Computed values

Task: estimate the HISS result for the (112̄0) surface plane of ordered MgSe₀.₅Te₀.₅ (space group P3m1) (13.2 Å film).
Answer: IP 6.66 eV

Task: estimate the PET-MAD-S 1.6 (machine-learned potential) result for AuInAs₂ (space group P1̄) (remark: doubtful: it relaxed to a cell whose proportions differ from the given one's by over 8%).
Answer: atomic volume 22.6 Å³/atom

Q: What does DFT (PBEsol) give for the (001) surface of Rh4Ni (space group I4/mmm) (18.2 Å film)?
A: The electron work function is 5.29 eV.

Task: estimate the r2SCAN meta-GGA result for a neutral aluminum vacancy defect (Vac_Al) in AlIn₅P₅Sb (space group P3m1) (48-atom cell).
Answer: average outward movement of the atoms coordinating the defect site 0.083 Å and maximum atomic displacement in the host lattice 0.321 Å

Q: What does r2SCAN meta-GGA give for substitutional phosphorus on the oxygen site (P_O) in scheelite-type yttrium orthovanadate (space group I4₁/a) (1 in 16)?
A: The calculated largest gap near E_F is 0.775 eV and the calculated highest occupied to lowest unoccupied eigenvalue gap is 0.775 eV.
In the lab, undoped YVO4 (I41/amd) shows a band gap of 3.5 eV.

Q: What does sX-LDA give for ordered PtS₁.₅Se₀.₅ (space group P2₁/m)?
A: The calculated E_g is 0.48 eV.

Q: What does r2SCAN+D3(BJ)-ATM give for Br substituting for Te (6-fold site) in Bi3Te2S (space group P-3m1) (1 in 12)?
A: The substitutional energy is -0.35 eV.

Q: What does HSE12 give for ordered Bi₂Se₀.₅Te₂.₅ (space group C2/m) (remark: doubtful: so small a gap may close between the k-points)?
A: The calculated E_g is 0.05 eV.